Calculated properties

Calculations on Cu6Pd5Pt in Cmmm, No. 65 with r2SCAN yield an interband ε_2 at 0.5 eV of 34, an interband ε_2 at 0.75 eV of 31, an interband ε_2 at 1 eV of 22, an interband ε_2 at 1.25 eV of 22, an interband ε_2 at 1.5 eV of 23 and an interband ε_2 at 2 eV of 19.
Calculations on SrYAg10 in Pmmm with r2SCAN yield an interband ε_2 at 0.5 eV of 71, an interband ε_2 at 0.75 eV of 42, an interband ε_2 at 1 eV of 25, an interband ε_2 at 1.25 eV of 19, an interband ε_2 at 1.5 eV of 13 and an interband ε_2 at 2 eV of 6.3.
Calculations on Cu3RhSr4 in Pmm2, No. 25 with r2SCAN yield an interband ε_2 at 0.5 eV of 48, an interband ε_2 at 0.75 eV of 31, an interband ε_2 at 1 eV of 20, an interband ε_2 at 1.25 eV of 16, an interband ε_2 at 1.5 eV of 15 and an interband ε_2 at 2 eV of 11.
Calculations on La2Cu2P3 in C2/m with r2SCAN yield an interband ε_2 at 0.5 eV of 5.7, an interband ε_2 at 0.75 eV of 11, an interband ε_2 at 1 eV of 11, an interband ε_2 at 1.25 eV of 15, an interband ε_2 at 1.5 eV of 14 and an interband ε_2 at 2 eV of 13.
With r2SCAN, we obtain for Ba2Ir2Sn in C2/c, No. 15 an interband ε_2 at 0.5 eV of 30, an interband ε_2 at 0.75 eV of 20, an interband ε_2 at 1 eV of 18, an interband ε_2 at 1.25 eV of 20, an interband ε_2 at 1.5 eV of 17 and an interband ε_2 at 2 eV of 19.
With r2SCAN, we obtain for Ir2RhW in Amm2, No. 38 an interband ε_2 at 3 eV of 38 and an interband ε_2 at 5 eV of 12.
With r2SCAN, we obtain for Ba4Nb3O12Sc in Im-3m, No. 229 an interband ε_2 at 0.5 eV of 0.96, an interband ε_2 at 0.75 eV of 0.16, an interband ε_2 at 1 eV of 0.95, an interband ε_2 at 1.25 eV of 1.3, an interband ε_2 at 1.5 eV of 0.77 and an interband ε_2 at 2 eV of 0.19.
Calculations on CuTi2V in P4/mmm, No. 123 with r2SCAN yield an interband ε_2 at 3 eV of 17 and an interband ε_2 at 5 eV of 8.5.
With r2SCAN, we obtain for YbPtIn in P-62m an interband ε_2 at 0.5 eV of 90, an interband ε_2 at 0.75 eV of 73, an interband ε_2 at 1 eV of 47, an interband ε_2 at 1.25 eV of 27, an interband ε_2 at 1.5 eV of 18 and an interband ε_2 at 2 eV of 14.
Calculations on CdEu2Tl in Fm-3m, No. 225 with r2SCAN yield an interband ε_2 at 3 eV of 7.8 and an interband ε_2 at 5 eV of 4.4.
Calculations on Ca2Pd2Hg in Immm with r2SCAN yield an interband ε_2 at 3 eV of 6.7 and an interband ε_2 at 5 eV of 4.4.
Calculations on CrN3Sr in Cmcm, No. 63 with r2SCAN yield an interband ε_2 at 0.5 eV of 8.8, an interband ε_2 at 0.75 eV of 8.0, an interband ε_2 at 1 eV of 11, an interband ε_2 at 1.25 eV of 28, an interband ε_2 at 1.5 eV of 19 and an interband ε_2 at 2 eV of 14.
Calculations on Au3MgZn in P2_1/m, No. 11 with r2SCAN yield an interband ε_2 at 3 eV of 6.8 and an interband ε_2 at 5 eV of 4.5.
With r2SCAN, we obtain for Ge6Ti2W in C222, No. 21 an interband ε_2 at 0.5 eV of 48, an interband ε_2 at 0.75 eV of 33, an interband ε_2 at 1 eV of 26, an interband ε_2 at 1.25 eV of 27, an interband ε_2 at 1.5 eV of 25 and an interband ε_2 at 2 eV of 29.
With r2SCAN, we obtain for BIr2La2Si2 in C2/m, No. 12 an interband ε_2 at 0.5 eV of 42, an interband ε_2 at 0.75 eV of 28, an interband ε_2 at 1 eV of 20, an interband ε_2 at 1.25 eV of 15, an interband ε_2 at 1.5 eV of 16 and an interband ε_2 at 2 eV of 14.
With r2SCAN, we obtain for Au2Cu4Ni in I4/mmm, No. 139 an interband ε_2 at 0.5 eV of 95, an interband ε_2 at 0.75 eV of 45, an interband ε_2 at 1 eV of 22, an interband ε_2 at 1.25 eV of 17, an interband ε_2 at 1.5 eV of 18 and an interband ε_2 at 2 eV of 20.
With r2SCAN, we obtain for Lu3Be2Si4 in C2/m an interband ε_2 at 0.5 eV of 19, an interband ε_2 at 0.75 eV of 11, an interband ε_2 at 1 eV of 15, an interband ε_2 at 1.25 eV of 19, an interband ε_2 at 1.5 eV of 22 and an interband ε_2 at 2 eV of 24.
With r2SCAN, we obtain for B6PdSc2 in Pbam, No. 55 an interband ε_2 at 0.5 eV of 72, an interband ε_2 at 0.75 eV of 46, an interband ε_2 at 1 eV of 27, an interband ε_2 at 1.25 eV of 19, an interband ε_2 at 1.5 eV of 15 and an interband ε_2 at 2 eV of 16.
Calculations on Sr2AuAl6Si4 in R-3m with r2SCAN yield an interband ε_2 at 3 eV of 23 and an interband ε_2 at 5 eV of 8.6.
With r2SCAN, we obtain for GaZn2 in Fd-3m, No. 227 an interband ε_2 at 0.5 eV of 54, an interband ε_2 at 0.75 eV of 117, an interband ε_2 at 1 eV of 124, an interband ε_2 at 1.25 eV of 60, an interband ε_2 at 1.5 eV of 28 and an interband ε_2 at 2 eV of 17.
Calculations on Ge2Pt2Sr in P4/nmm, No. 129 with r2SCAN yield an interband ε_2 at 0.5 eV of 42, an interband ε_2 at 0.75 eV of 46, an interband ε_2 at 1 eV of 46, an interband ε_2 at 1.25 eV of 24, an interband ε_2 at 1.5 eV of 24 and an interband ε_2 at 2 eV of 12.
With r2SCAN, we obtain for Hf5Rh3 in P4/mmm, No. 123 an interband ε_2 at 0.5 eV of 59, an interband ε_2 at 0.75 eV of 40, an interband ε_2 at 1 eV of 33, an interband ε_2 at 1.25 eV of 32, an interband ε_2 at 1.5 eV of 29 and an interband ε_2 at 2 eV of 20.
With r2SCAN, we obtain for SrCaAg2 in P4/mmm an interband ε_2 at 3 eV of 4.9 and an interband ε_2 at 5 eV of 3.0.
With r2SCAN, we obtain for Ga2NiYZn in I-4m2, No. 119 an interband ε_2 at 3 eV of 11 and an interband ε_2 at 5 eV of 11.
Calculations on HfTiZnZr in P4mm, No. 99 with r2SCAN yield an interband ε_2 at 3 eV of 17 and an interband ε_2 at 5 eV of 9.2.
Calculations on Ge2Si2Zr5 in Cmce, No. 64 with r2SCAN yield an interband ε_2 at 3 eV of 14 and an interband ε_2 at 5 eV of 10.
With r2SCAN+U, we obtain for CrO4Ru in I4_1md, No. 109 an interband ε_2 at 3 eV of 3.9 and an interband ε_2 at 5 eV of 6.1.
Calculations on Ti2AlC in R3m with r2SCAN yield an interband ε_2 at 3 eV of 15 and an interband ε_2 at 5 eV of 12.
With r2SCAN, we obtain for ordered NbNiGe0.5Si0.5 in Pmc2_1, No. 26 an interband ε_2 at 0.5 eV of 63, an interband ε_2 at 0.75 eV of 32, an interband ε_2 at 1 eV of 25, an interband ε_2 at 1.25 eV of 26, an interband ε_2 at 1.5 eV of 26 and an interband ε_2 at 2 eV of 22.
With r2SCAN, we obtain for Au2Ba3Pd7 in R-3m, No. 166 an interband ε_2 at 3 eV of 13 and an interband ε_2 at 5 eV of 6.6.
Calculations on Y2Ni4ZnSn3 in P-4m2 with r2SCAN yield an interband ε_2 at 3 eV of 9.4 and an interband ε_2 at 5 eV of 7.5.
Calculations on CoPd in Pmma, No. 51 with r2SCAN yield an interband ε_2 at 0.5 eV of 45, an interband ε_2 at 0.75 eV of 41, an interband ε_2 at 1 eV of 44, an interband ε_2 at 1.25 eV of 33, an interband ε_2 at 1.5 eV of 28 and an interband ε_2 at 2 eV of 24.